We ran DFT-HSE06 on the +2 charge state of the peroxide created when holes self-trap in amorphous InGaZnO4 with its density lowered to 5.24 g/cm³ (in the few-Å vicinity of a VBM O atom, initially threefold coordinated by In (2.06, 2.08, 2.09 Å)) (remark: a learned potential made the glass; not checked against measurements, and a related check on crystals missed; one site in one model; includes a lasting rearrangement of the glass) and found that its (0/2+) defect level below the bottom of the conduction band is 1.58 eV and its (0/2+) defect level above the top of the valence band is 0.78 eV. We ran DFT-r2SCAN on O at an interstitial site in amorphous In-Ga oxide (In:Ga = 1:2 at. ratio) (site with a peroxo group for q = 0, binding Ga (1.95 Å) and In (2.36 Å) through one O, Ga (1.91 Å) and In (2.17 Å) through the other) (remark: a learned potential made the glass; not checked against measurements, and a related check on crystals missed; a single hole may be bound too weakly; one site in one model; includes a lasting rearrangement of the glass) and found that its (1-/0) defect level below the bottom of the conduction band is 1.24 eV, its (2-/1-) defect level below the bottom of the conduction band is 1.14 eV, its (1-/0) defect level above the top of the valence band is 0.50 eV and its (2-/1-) defect level above the top of the valence band is 0.60 eV.